At the r2SCAN level, Pt_Au in Zn₃AuMg₄ (space group R3̄m) (1-in-4 replacement) shows a density of states within about 0.4 eV of the Fermi level of 0.288 states/eV per atom.
At the PBEsol level, Mn_Nb (8-fold site) in gamma-Nb₅Si₃ (1-in-20 replacement) shows a substitution energy of 0.5 eV.